[r2SCAN with HSE06 band edges] ScSi/Si (110), with Y segregated at the interface (remark: this method failed its lab check): n-type barrier height = 0.46 eV, p-type barrier height = 0.66 eV
[r2SCAN+rVV10 with HSE06 band edges] YSb (100) (Fm-3m)/Y6WO12 (01-12) (R-3) stack (remark: this method failed a lab check: a barrier's change between two metals on one substrate): n-type barrier height = 0.61 eV, p-type barrier height = 3.80 eV
[r2SCAN with HSE06 band edges] Ni/Ge (110): n-type barrier height = 0.58 eV, p-type barrier height = 0.07 eV; vs expt.: Ni on Ge: Schottky barrier for electrons = 0.49 eV (n-type)
[r2SCAN with hybrid band edges] a-Y0.6In0.4O1.5 on 4H-SiC (remark: a learned potential made the glass; this method failed a lab check: barrier for electrons): conduction band offset ΔE_c (positive if lower in 4H-SiC) = -1.113 eV
[r2SCAN+rVV10 with HSE06 band edges] MoGe2 (001) (Pnma)/Cu2CdGeS4 (110) (Pmn21) stack (remark: this method failed a lab check: a barrier's change between two metals on one substrate): n-type barrier height = 0.97 eV, p-type barrier height = 0.72 eV
[r2SCAN with HSE06 band edges] Ti2Pd/ZnO (000-1) (remark: this method failed its lab check): n-type barrier height = -0.48 eV, p-type barrier height = 2.98 eV
[r2SCAN+rVV10 with HSE06 band edges] HfN (100)/ML h-BN contact: n-type barrier height = 0.634 eV, p-type barrier height = 4.987 eV
[r2SCAN with HSE06 band edges] TaCr2/AlN (0001) (remark: this method failed its lab check): n-type barrier height = 2.96 eV, p-type barrier height = 2.65 eV